First-principles data

When ordered Ga1.5Al0.5NP (P3m1) is calculated with HSE06, the C44 is 58.89 GPa, the isotropic Poisson ratio (VRH) is 0.260, the Vickers hardness (empirical model) is 10.44 GPa, the longitudinal acoustic velocity (polycrystalline average) is 6.954 km/s, the shear sound speed (polycrystalline) is 3.961 km/s and the elastic Debye temperature θ_D is 527.3 K.
We ran Hartree-Fock on ordered Cd0.5Zn0.5Al0.5In1.5O4 (R3m) (remark: doubtful: the cell is unstable against strain in DFT) and found that its C44 is 27.46 GPa, its isotropic Poisson ratio (VRH) is 0.409, its longitudinal acoustic velocity (polycrystalline average) is 5.782 km/s, its shear sound speed (polycrystalline) is 2.269 km/s and its elastic Debye temperature θ_D is 330.2 K.
We ran PET-MAD-S 1.6 (machine-learned potential) on Cs2SCl4Br2 (I4/mmm) and found that its C44 is 8.35 GPa, its isotropic Poisson ratio (VRH) is 0.243, its longitudinal acoustic velocity (polycrystalline average) is 2.429 km/s, its shear sound speed (polycrystalline) is 1.415 km/s and its elastic Debye temperature θ_D is 147.5 K.
We ran PET-OMAD-S (machine-learned potential) on BaSr3S4 (P4/mmm) and found that its C44 is 21.24 GPa, its isotropic Poisson ratio (VRH) is 0.248, its longitudinal acoustic velocity (polycrystalline average) is 4.740 km/s, its shear sound speed (polycrystalline) is 2.743 km/s and its elastic Debye temperature θ_D is 298.3 K.